Computed values

[r²SCAN+rVV10] otherwise H-terminated Ge(110), reaction GeH3SiH3(g) → GeH3* + SiH3* (dissociative adsorption) at two bonded surface atoms (bare Ge and bare Ge), 1.36 nm² supercell (remark: this method missed its lab check on barriers; a lower path may exist; other bonds change too; the product isn't quite the equation's): Ea,rev = 0.63 eV
[HSE06-D3(BJ)//r²SCAN+rVV10] (0001)-oriented SiO2 in the α-quartz phase with an uncovered, siloxane-bridged surface, reaction Ta(NMe2)5 → Ta(NMe2)4* + NMe2* (dissociative adsorption), cell area 1.44 nm² (remark: r2SCAN+rVV10 missed its lab check on barriers; another bond may react more easily; may be largely strain): Ea,rev = 0.17 eV
[RPBE] O vacancy near the interface of an amorphous HfO2 layer on a MoS2 monolayer, 1.6 Å into the amorphous HfO2 from interface 2, total charge 0, reaction: the O vacancy + H2 → 2 H on its cations (remark: one path at one site in one model; not checked against measurements): Ea,rev = 0.58 eV
[HSE06 hybrid DFT] O vacancy near the HfO2/SiO2/Si0.5Ge0.5(001) interface (Si0.5Ge0.5 strained to Si), 0.3 Å into the Si0.5Ge0.5 from interface 1, the upper (001) face of Si0.5Ge0.5 against SiO2, total charge 0, reaction: Si-Si + H2O → Si-OH + H-Si (remark: one path at one site in one model; not checked against measurements): Ea,rev = 1.62 eV
[HISS] O vacancy near the SiO2/Si0.5Ge0.5(001) interface, Si0.5Ge0.5 coherently strained to Si, 2.0 Å into the amorphous SiO2 from interface 1, total charge +1, reaction: among the atoms of Si-H-Si, a step that breaks Si-H and forms Si-Si and O-H (remark: one path at one site in one model; a more direct path may be much lower; the products have a lower arrangement; not checked against measurements): Ea,rev = 1.88 eV
[r²SCAN+rVV10] 2×1-reconstructed Si(100) with each dimer atom terminated by one H, reaction Si-H* + MnCp2 → Si-Mn(C5H5)* + CpH (ligand exchange on a hydrogen-ended surface), 1.18 nm² supercell (remark: not checked against measurements; a higher saddle may lie on the way; a spin crossing wasn't calculated; its electronic state is in doubt; the path was followed in a higher electronic state; the saddle covers only a later part of the step; the saddle covers only part of the step): backward barrier from the adsorbed products = 1.05 eV
[HSE06 hybrid DFT] O vacancy near the interface of orthorhombic Hf0.5Zr0.5O2(100) on amorphous SiO2, 1.8 Å into the orthorhombic Hf0.5Zr0.5O2 from interface 1, total charge +2, reaction: H in the O vacancy + H on a nearby anion → the vacancy + H2 (remark: one path at one site in one model; the vacancy has moved by the end; may include a change elsewhere in the stack; not checked against measurements): Ea,rev = 3.21 eV
[HSE06-D3(BJ)//r²SCAN+rVV10] Si(001)-(2×1):H surface, apart from the reacting sites, reaction GeH3* + H* → GeH2* + H2(g) (elimination from an adsorbed fragment; the group's H leaves with the other site's H) at the two atoms of one dimer (Ge-GeH3 and Ge-H), 2.36 nm² supercell (remark: not checked against measurements; the path's product lies well above the lowest): backward barrier from the adsorbed products = 0.05 eV
[r2SCAN meta-GGA] normal Al–O bond near the interface of SiO2 with the polar faces of Al0.25Ga0.75N, 0.1 Å into the amorphous SiO2 from interface 1, the metal face, (0001), of Al0.25Ga0.75N against SiO2, total charge 0, reaction: Al-O + H2 → Al-H + H-O (remark: one path at one site in one model; not checked against measurements): Ea,rev = 0.05 eV
[RPBE//r²SCAN+rVV10] clean GaAs(111)B-(2×2) surface, reaction H2O(g) → OH* + H* (dissociative adsorption) at two atoms of one trimer (bare As and bare As), 1.66 nm² supercell (remark: r2SCAN+rVV10 missed its lab check on barriers; other bonds change too): Ea,rev = 0.44 eV
[HSE06 hybrid DFT] regular O atom near the interface of Al2O3 on As-terminated In0.5Ga0.5As(001), 1.5 Å into the amorphous Al2O3 from interface 1, the upper As-terminated (001) face of In0.5Ga0.5As against Al2O3, total charge +1, reaction: H in a bond of the channel → H on the interface's O (remark: one path at one site in one model; an end point may not be fully relaxed; more than one step, with one saddle converged; not checked against measurements): Ea,rev = 0.97 eV
[HSE06-D3(BJ)//r²SCAN+rVV10] bare AlAs(110) surface, reaction Mg (adatom) + Al (top layer) → Mg (top layer) + Al (adatom) (an adatom's exchange into the top layer), 1.36 nm² supercell (remark: not checked against measurements): Ea,rev = 1.46 eV
[r²SCAN+rVV10] TiN(111), with a full layer of NH in the places of the next N, reaction N-H* + SiH2(NEt2)2 → N-SiH2(NEt2)* + HNEt2 (first ligand exchange), 0.93 nm² supercell (remark: this method missed its lab check on barriers; a higher saddle may lie on the way; crowded by its periodic images; the by-product is still bonded): backward barrier from the adsorbed products = 0.14 eV
[RPBE//r²SCAN+rVV10] 2×1-reconstructed clean Ge(001), reaction SiH3CH3(g) → SiH2CH3* + H* (dissociative adsorption; SiH2CH3 goes to the Ge atom and H to the B atom) at the two atoms of one dimer (bare Ge and bare B), 2.56 nm² supercell (remark: r2SCAN+rVV10 missed its lab check on barriers; a barrierless path may exist; a higher saddle may lie on the way; a lower path may exist; the saddle covers only a later part of the step; the saddle covers only part of the step; the saddle may be that of another motion): Ea,rev = 1.15 eV
[HSE06-D3(BJ)//r²SCAN+rVV10 with a CCSD(T) cluster correction] β-Si3N4(10-10) with NH2 and NH coverages of 4.5 and 4.5 nm⁻², etch step (*N)SiF3 + H2O(g) → *NH + SiF3(OH)(g) (H2O breaking the last Si-N back bond; once the site has reacted with 2 HF; the site also has a dative bond to *NH2), cell area 1.32 nm² (remark: r2SCAN+rVV10 missed its lab check on barriers; a higher saddle may lie on the way; the by-product is still bonded): backward barrier from the surface-bound products = 1.42 eV, ΔE_overall (maximum of later-state minus earlier-state energy, incl. desorption) = 1.00 eV
[RPBE//r²SCAN+rVV10] m-ZrO2(-111), clean surface, ligand transfer O* + BBr3 → O-BBr2* + Br*, which hands Br to a top Zr atom (originally bonded to 6 O), 1.33 nm² supercell (remark: not checked against measurements; a higher saddle may lie on the way; the ligand ends on another atom; the saddle covers only a later part of the step; the saddle covers only part of the step): reverse reaction barrier = 0.28 eV
[HSE06-D3(BJ)//r²SCAN+rVV10] bare rutile SnO2(110), etch step CCl4(g) → CCl3 (near the surface, with no covalent bond to it) + Cl (on 1 Sn), where the CCl3 is held as a cation (CCl4 breaking its C-Cl bond), 1.29 nm² cell (remark: not checked against measurements; sensitive to the slab's thickness; the product is barely a minimum): Ea,rev = 0.00 eV
[RPBE//r²SCAN+rVV10] otherwise clean (10-10)-oriented GaN surface, reaction SiH4(g) + NH2* → NH(SiH3)* + H2(g) (exchange with a surface group; the molecule's Si atom gives one of its own H atoms to the leaving group, and takes the surface's) at a surface Ga atom, H on an adjacent N, 1.32 nm² surface cell (remark: not checked against measurements; a higher saddle may lie on the way; other bonds change too; the reference surface relaxed to a lower form; the saddle covers only a later part of the step; the saddle covers only part of the step; the surface rearranged as it relaxed): backward barrier from the adsorbed products = 1.76 eV
[r²SCAN+rVV10] bare wurtzite ZnO(10-10), ligand transfer O* + GeF4 → O-GeF3* + F*, which hands F to a top Zn atom (originally bonded to 3 O), 1.34 nm² cell (remark: not checked against measurements; a higher saddle may lie on the way; the saddle covers only a later part of the step; the saddle covers only part of the step): reverse reaction barrier = 0.48 eV
[RPBE] Si dangling bond backed by two Si and one Ge near the SiO2/Si0.75Ge0.25(110) interface, with the Si0.75Ge0.25 strained to Si, 0.8 Å into the Si0.75Ge0.25 from interface 2, total charge 0, reaction: Si• + H2O → Si-OH + H (remark: one path at one site in one model; the bonds that change differ from those named; the released atom ends up bonded, not free; not checked against measurements): Ea,rev = 0.33 eV
[HSE06 hybrid DFT] Si3≡Si• dangling bond near the HfO2/Si(001) interface, 0.6 Å into the Si from interface 1, the upper (001) face of Si against HfO2, total charge +1, reaction: Si-H → bare Si + H in a nearby bond (remark: one path at one site in one model; this method missed its lab check): Ea,rev = 0.97 eV
[RPBE] V_O near the interfaces of SiO2 on the two polar faces of 4H-SiC, 5.2 Å into the amorphous SiO2 from interface 1, the Si face, (0001), of 4H-SiC against SiO2, total charge 0, reaction: Si-Si + NH3 → Si-NH2 + H-Si (remark: one path at one site in one model; an end point may not be fully relaxed; more than one step, with one saddle converged; not checked against measurements): Ea,rev = 2.11 eV
[HSE06 hybrid DFT] normal Al-O bond in the near-interface region of Al2O3 on Si(001), 1.8 Å into the amorphous Al2O3 from interface 1, the upper (001) face of Si against Al2O3, total charge 0, reaction: Al-O + H2O → Al-OH + H-O (remark: one path at one site in one model; an end point may not be fully relaxed; more than one step, with one saddle converged; not checked against measurements): Ea,rev = 0.82 eV
[HSE06 hybrid DFT] Si dangling bond with one Ge and two O back-bonds close to the interface between a SiO2 overlayer and Ge(001), 1.1 Å into the amorphous SiO2 from interface 2, total charge 0, reaction: Si• + NH3 → Si-NH2 + H (remark: one path at one site in one model; the bonds that change differ from those named; the released atom ends up bonded, not free; an end point may not be fully relaxed; more than one step, with one saddle converged; the path dips below its end; the products have a lower arrangement; not checked against measurements): Ea,rev = 0.32 eV
[HSE06-D3(BJ)//r²SCAN+rVV10] bare anatase TiO2(001), etch step CH3F(g) → CH3 (on 1 O) + F (on 1 Ti), with the surface's Ti-O parted (CH3F breaking its C-F bond), 1.28 nm² cell (remark: not checked against measurements; a higher saddle may lie on the way; the saddle covers only a later part of the step; the saddle covers only part of the step; the surface is metastable, as it has a lower form): reverse reaction barrier = 3.29 eV
[RPBE//r²SCAN+rVV10] W(110) clean surface, reaction B2H6 → H* + B2H5* (dissociative adsorption), 1.13 nm² supercell (remark: r2SCAN+rVV10 missed its lab check on barriers; a higher saddle may lie on the way; a lower path may exist; other bonds change too; the saddle covers only a later part of the step; the saddle covers only part of the step): Ea,rev = 0.68 eV
[RPBE] V_O defect in the interface region of SiO2 on Si(001), 5.9 Å into the amorphous SiO2 from interface 1, total charge 0, reaction: Si-Si + a free H atom → Si• + H-Si, or a bridge of H (remark: one path at one site in one model; more than one step, with one saddle converged; not checked against measurements): Ea,rev = 1.06 eV
[HSE06-D3(BJ)//r²SCAN+rVV10] otherwise clean (10-10)-oriented InN surface, reaction C2H5* → H* + C2H4(g) (β-hydride elimination; the group's β H atom goes to a surface N atom that is three or more bonds from its site) at two bonded surface atoms (In-C2H5 and N-H), 1.61 nm² supercell (remark: not checked against measurements; its electronic state is in doubt): backward barrier from the adsorbed products = 1.12 eV
[r²SCAN+rVV10] Pt(111) clean surface, reaction Ti(NMe2)4 → Ti(NMe2)3* + NMe2* (dissociative adsorption), 1.07 nm² supercell (remark: this method missed its lab check on barriers; a higher saddle may lie on the way; its electronic state is in doubt; other bonds change too; the saddle covers only a later part of the step; the saddle covers only part of the step): Ea,rev = 0.11 eV
[RPBE//r²SCAN+rVV10] Al(111) clean surface, reaction Cu(acac)2 → Cu(acac)* + acac* (dissociative adsorption), 1.10 nm² supercell (remark: r2SCAN+rVV10 missed its lab check on barriers; a barrierless path may exist; a higher saddle may lie on the way; crowded by its periodic images; the saddle covers only a later part of the step; the saddle covers only part of the step): Ea,rev = 0.62 eV
[HSE06+D3(BJ)] O(Al)2 dangling-bond defect near the a-Al2O3/ML-MoS2 interface, 1.7 Å into the amorphous Al2O3 from interface 1, total charge 0, reaction: O-H + H′2 → O-H′ + HH′ (remark: one path at one site in one model; an end point may not be fully relaxed; not checked against measurements): Ea,rev = 1.14 eV
[RPBE//r²SCAN+rVV10] clean (010)-oriented β-Ga2O3 surface, etch step *GaF + HF(g) → *GaF-F + H (on 1 O), where F is shared with Ga (HF splitting its H-F bond; once the site has reacted with 1 HF), cell area 1.37 nm² (remark: not checked against measurements; a barrierless path may exist; a higher saddle may lie on the way; a lower path may exist; a surface atom is also pulled from its site; the molecule first splits at other atoms; the saddle covers only a later part of the step; the saddle covers only part of the step; the surface is metastable, as it has a lower form): Ea,rev = 0.25 eV